Simulation summary

Within r2SCAN, the Sn-vacancy pair (SnIn–VO) in c-In2O3 (In site surrounded by 6 O atoms averaging 2.19 Å away, m_tot(q = +2) = 1 μB, m_tot(q = +1) = 0 μB) (remark: one charge is never the lowest (negative U); the pair isn't bound at some charges; such energies were too low in their lab check) is found to have a vertical photoionization energy for electron emission from charge state +1 of 1.08 eV.
Within HSE06, the N-vacancy pair (NO–VO) in monoclinic HfO2 (O sites: CN = 4 to Hf, d_avg = 2.20 Å, and CN = 4 to Hf, d_avg = 2.20 Å, M = 0 μB (q = -1), 1 μB (q = -2), metastable at q = -2) (remark: the pair isn't bound at some charges; such energies were too low in their lab check) is found to have a vertical photoionization energy for electron emission from charge state -2 of 0.84 eV.